{"compound": "Ba0.743Ca0.257F2", "space_group": "Fm-3m", "system": "random alloy", "method": "r2SCAN", "energy of mixing [meV atom⁻¹]": 38.5, "solid-solution interaction parameter W [eV per shared site]": 0.605, "ρ [g/cm^3]": 4.58, "volume expansion relative to Vegard's rule [%]": 0.8}
{"compound": "(Ti0.75V0.25)2GaC", "space_group": "P63/mmc", "system": "random alloy", "method": "r2SCAN", "energy of mixing [meV atom⁻¹]": -2.1, "solid-solution interaction parameter W [eV per shared site]": -0.022, "ρ [g/cm^3]": 5.67, "volume expansion relative to Vegard's rule [%]": -0.3}
{"compound": "Cu0.75Ag0.25GaTe2", "space_group": "I-42d", "system": "random alloy", "method": "r²SCAN+rVV10", "energy of mixing [meV atom⁻¹]": 4.7, "solid-solution interaction parameter W [eV per shared site]": 0.100, "ρ [g/cm^3]": 5.99, "volume expansion relative to Vegard's rule [%]": 0.0}
{"compound": "Cu2ZnSiSe2S2", "space_group": "Pmn21", "system": "random alloy", "method": "r2SCAN", "energy of mixing [meV atom⁻¹]": 8.1, "solid-solution interaction parameter W [eV per shared site]": 0.065, "ρ [g/cm^3]": 4.72, "volume expansion relative to Vegard's rule [%]": -0.1}
{"compound": "(Bi0.25La0.75)2O2Te", "space_group": "I4/mmm", "system": "random alloy", "method": "r2SCAN", "energy of mixing [meV atom⁻¹]": 4.9, "solid-solution interaction parameter W [eV per shared site]": 0.065, "ρ [g/cm^3]": 7.15, "volume expansion relative to Vegard's rule [%]": 0.1}
{"compound": "YMg0.5Zn0.5", "space_group": "Pm-3m", "system": "random alloy", "method": "r2SCAN", "energy of mixing [meV atom⁻¹]": 19.2, "solid-solution interaction parameter W [eV per shared site]": 0.153, "ρ [g/cm^3]": 4.44, "volume expansion relative to Vegard's rule [%]": -0.5}
{"compound": "Ga0.933Ir0.067As", "space_group": "F-43m", "system": "random alloy", "method": "r2SCAN", "energy of mixing [meV atom⁻¹]": 36.1, "solid-solution interaction parameter W [eV per shared site]": 1.160, "ρ [g/cm^3]": 5.61, "volume expansion relative to Vegard's rule [%]": 0.2}
{"compound": "Pd3Si0.5P0.5", "space_group": "Pnma", "system": "random alloy", "method": "r2SCAN", "energy of mixing [meV atom⁻¹]": -1.2, "solid-solution interaction parameter W [eV per shared site]": -0.020, "ρ [g/cm^3]": 9.92, "volume expansion relative to Vegard's rule [%]": 0.1}